Calculated properties

VNi2Si3 [P-4m2, No. 115], niobium replacing vanadium, 1 in every 4 substituted
functional: hybrid DFT (HSE06)
substitution energy: 0.0 eV

KCuS [Pnma, No. 62], tellurium replacing sulfur, 1 in every 8 substituted
functional: DFT-PBEsol
substitution energy: 1.0 eV

4H(b)-TaSe2, iron replacing tantalum (site 2 of 2), 1 in every 12 substituted
functional: hybrid DFT (HSE06)
remark: doubtful: it includes the strain energy of another functional's geometry
substitution energy: 2.8 eV

PtTa2S4Se2, chlorine replacing selenium in a sheet, 1 in every 10 substituted
functional: GAM
remark: doubtful: it includes the strain energy of another functional's geometry
substitution energy: -0.3 eV

fluorite-type PtAl2, palladium replacing aluminum, 1 in every 16 substituted
functional: DFT (LDA)
remark: doubtful: it includes the strain energy of another functional's geometry
substitution energy: 1.1 eV

Y2C3N6 [P-1, No. 2], chromium replacing yttrium, 1 in every 6 substituted
functional: SevenNet-l3i5 (machine-learned potential)
substitution energy: 5.6 eV

Sr2HfPtO6 [C2/m, No. 12], bismuth replacing hafnium, 1 in every 4 substituted
functional: DFT-PBEsol
substitution energy: 8.4 eV

Hf4NiSi [I422, No. 97], manganese replacing nickel, 1 in every 4 substituted
functional: DFT-PBEsol
substitution energy: 0.7 eV

hP12-WB2 [P63/mmc], V substituting for W, 1 in 16
functional: r²SCAN+rVV10
substitution energy: -1.4 eV

KTaO3 [C2/m, No. 12], hafnium replacing tantalum, 1 in every 6 substituted
functional: DFT (r2SCAN)
remark: doubtful: two programs disagree under PBEsol
substitution energy: 1.1 eV

Ta3AlC2 [P63/mmc], Pt substituting for Al, 1 in 8
functional: PET-OMat-S (machine-learned potential)
substitution energy: -0.3 eV

AgBC4N4 [P-43m], P substituting for N, 1 in 16
functional: hybrid DFT (HSE06)
substitution energy: 1.6 eV

Sc5ZrN6 [C2/m, No. 12], oxygen replacing nitrogen (site 2 of 2), 1 in every 18 substituted
functional: BEEF-vdW
remark: doubtful: it includes the strain energy of another functional's geometry
substitution energy: -2.5 eV

MgTa2S4 [Imm2, No. 44], antimony replacing sulfur (4-fold site), 1 in every 20 substituted
functional: hybrid DFT (HSE06)
substitution energy: 3.3 eV

Sr3AlO [Pm-3m], Cl substituting for O, 1 in 8
functional: DFT (r2SCAN)
substitution energy: 2.4 eV

Sc3HfC2Sb2 [P3m1, No. 156], titanium replacing scandium (site 2 of 3), 1 in every 12 substituted
functional: DFT (LDA)
remark: doubtful: it includes the strain energy of another functional's geometry
substitution energy: 0.1 eV

La4Bi3Te [I4/mmm], Fe substituting for Bi (site 1 of 2), 1 in 12
functional: PET-OMat-S (machine-learned potential)
substitution energy: 3.9 eV

NbRuNiAl [I-4m2], Ir substituting for Ru, 1 in 8
functional: DFT-PBEsol
substitution energy: -0.4 eV

Ni2Si3 [P63/mmc], Al substituting for Ni, 1 in 12
functional: OFR2
remark: doubtful: it includes the strain energy of another functional's geometry
substitution energy: 1.9 eV

ZnInAlTe4 [I-4, No. 82], zirconium replacing indium, 1 in every 5 substituted
functional: GAM
remark: doubtful: it includes the strain energy of another functional's geometry
substitution energy: 0.8 eV

Ti4Fe3Ni [Pmmm, No. 47], tantalum replacing titanium (next to 8 Fe), 1 in every 16 substituted
functional: DFT (LDA)
remark: doubtful: it includes the strain energy of another functional's geometry
substitution energy: 0.6 eV

Cu2CoCrO4 [C2/m, No. 12], gallium replacing chromium, 1 in every 4 substituted
functional: r²SCAN+rVV10
substitution energy: 1.1 eV

Zn2SiF8 [C2/m, No. 12], oxygen replacing fluorine (2-fold site), 1 in every 24 substituted
functional: TM
remark: doubtful: it includes the strain energy of another functional's geometry
substitution energy: 3.2 eV

LaCoO3 [R-3c], Y substituting for La, 1 in 8
functional: DFT (LDA)
substitution energy: 0.1 eV